Calculated properties

- freestanding (010)-oriented monoclinic HfO2 (P21/c) thin film with a thickness of 6 cation layers, H2O coverage of 4 per 26 Å² on each side: r²SCAN+rVV10 (remark: not checked against measurements; some molecules are loosely bound and turn easily; sensitive to the arrangement of H) absolute electrostatic potential energy difference between the vacuum regions on either side of the slab 0.00 eV, IP − IP_bare (each from the bulk valence band edge and averaged over both faces) -2.65 eV
- freestanding (110)-oriented tetragonal Hf0.5Zr0.5O2 (P42/nmc) thin film with a thickness of 8 cation layers, hkl relative to a 3.6 Å × 3.6 Å × 5.2 Å cell, alternating Hf and Zr cation planes, each surface covered with 2 H2O per 26 Å² cell: r²SCAN on r²SCAN+rVV10 geometries (remark: not checked against measurements; it may have no barrier to the lower form; sensitive to the arrangement of H; only metastable) absolute electrostatic potential energy difference between the vacuum regions on either side of the slab 0.00 eV
- free-standing (100) slab of polar orthorhombic (Pca21) ZrO2 with 6 cation layers, P ∥ c, 2 HCl(ads) per face, 26 Å² cell: HSE06 on r²SCAN+rVV10 geometries (remark: not checked against measurements; sensitive to the arrangement of H) absolute electrostatic potential energy difference between the vacuum regions on either side of the slab 0.00 eV, IP − IP_bare (each from the bulk valence band edge and averaged over both faces) 1.06 eV